Calculations on the intermediate of the HfF3-OHf(OH)3 + HF reaction (HfO2 cluster model, Hf–O cleavage, in water) (3 further explicit waters, etchant at 1 mol/L, a path on which the metal first binds the new group; at this point: with the bond whole and a new group other than water on the metal) with B3LYP-D4/C-PCM yield a Hf–O(leaving group) distance of 2.165 angstrom. Calculations on the gas-phase TS for protolytic formation of Hf(CH3O)3(CH3S) from Hf(CH3O)4 and CH3SH with release of CH3OH (singlet path) with ωB97X-D3(BJ) yield a length of the breaking Hf–O bond of 2.12 angstrom, a Mayer bond index of the breaking Hf···O bond of 0.58, a length of the breaking H–S bond of 1.60 angstrom, a Mayer bond index of the breaking H···S bond of 0.57, a forming Hf–S bond length of 2.75 angstrom and a Mayer bond order of the forming Hf-S bond of 0.47. With ωB97X-D3(BJ), we obtain for gas-phase ligand exchange between HfH(CH3O)3 and AlH3 to form HfH2(CH3O)2 and AlH2(CH3O) a R_Hf–O (reacting bond in reactant 1) of 1.92 angstrom, a MBO(Hf–O) for the reacting bond in the first reactant of 1.02, a q_Hirshfeld(Hf) in the first reactant of 0.79 e, a reacting Al-H bond distance in reactant 2 of 1.59 angstrom, a Mayer bond order of the reacting Al-H bond in the second reactant of 0.95 and a charge on the aluminum centre in the second reactant by Hirshfeld partitioning of 0.49 e.